DFT results

crystal & case & functional & remark & result \\
\hline
Ru(cymene)(chd) adsorbed on Ru(0001) precovered with 10.1 H per nm² & 1.59 nm² cell, chd: 1,3-cyclohexadiene, cymene: p-cymene & rev-vdW-DF2 & the search may have missed a lower arrangement of the layer & shortest bond from adsorbate C to surface Ru 2.32 Å; shortest bond from adsorbate H to surface Ru 1.93 Å; longest Ru-C bond length within the adsorbate 2.31 Å; longest C-C bond length within the adsorbate 1.54 Å; C-H bond length within the adsorbate 1.15 Å \\
(Mg, Ge)-codoped w-AlN with Mg on 8.33% and Ge on 8.33% of cation sites & zero pressure, one Al40Mg4Ge4N48 SQS, single-domain state & r²SCAN+rVV10 & this method missed its lab check & piezoelectric constant d33 5.3 pm/V; piezoelectric constant d31 -2.2 pm/V; piezoelectric constant d15 -2.9 pm/V; piezoelectric constant d33,f of a clamped film (along c) 4.06 pm/V \\